Simulation summary

formula  symmetry  case  theory  remark  result  measured
Sr2SnTiO6  I4/m  -  GGA-PBEsol  -  static k value 31  -
Al2SeS  -  sheet  HSE  -  IP 6.7 eV  -
SnSiGe2  P3m1  -1.6% biaxial strain in the (0001) plane  DFT-LDA  -  mean atomic volume 24 Å3/atom  -
MgLa$_{2}$O$_{4}$  I4/mmm  under uniaxial strain of +2.4% in the [110] direction  GGA-PBE  -  strain averaged over the two transverse directions -0.573 %  -
LiBiZr$_{2}$Se$_{6}$  Pmm2  P = 2 GPa  GGA-PBEsol  -  mean atomic volume 27 Å3/atom  -
TiMoN$_{2}$  P6$_{3}$/mmc  +1% biaxial strain parallel to (0001)  GGA-PBEsol  -  out-of-plane strain ε$_{⊥}$ for the (0001) orientation -0.413 %  -
cubic BaZrO$_{3}$  Pm-3m  -  r²SCAN  -  density 6.171 g/cm^3; mean nearest-neighbour distance 2.277 Å; lattice parameter a 4.206 Å; average of the 6 shortest interatomic distances from the Zr site 2.103 Å  density = 6.26 g/cm³ (cubic, theoretical density), a = 4.192 Å (cubic perovskite)
TaNbN2  P4/mmm  -  optB88-vdW  -  enthalpy of formation -1.0 eV per atom  -
HgSTe$_{4}$  Pmmn  -  GGA-PBE  doubtful: it includes the strain energy of another functional's geometry  enthalpy of formation 0.1 eV per atom  -
ordered Sn$_{0.25}$Si$_{0.75}$O$_{2}$  P3m1  -  AM05  -  calculated lowest direct band-gap energy E$_{dir}$ 2.903 eV  -
GeSiP2  Cm  +4.5% biaxial strain in the (010) plane, other dimensions held  WC  -  average DOS within approximately ±0.2 eV of the Fermi level 0.212 states/eV per atom; average Fermi velocity 11.89 10⁵ m/s  -
ordered Sn$_{0.5}$Ge$_{0.5}$Sc$_{2}$Se$_{2}$Te$_{2}$  -  two-dimensional structure  PET-OMat-S (machine-learned potential)  -  enthalpy of formation -1.1 eV per atom  -
Co2SiWO7  Cm  -  GGA-PBE  -  calculated E$_{gap}$ 0.3 eV  -
SiO2  P6222  -  HSE  -  calculated E$_{gap}$ 7.5 eV  SiO2 (α-quartz, P3121): band gap = 8.9 eV
gamma-CuI  F-43m  -  GFN1-xTB (tight binding)  -  m$_{e}$* 0.16 m_0  electron mass = 0.3 m_e (γ, zincblende)
ordered Na$_{0.5}$Li$_{0.5}$Cl  P4/mmm  -3% biaxial strain parallel to (001)  GGA-PBE  -  mean atomic volume 20 Å3/atom  -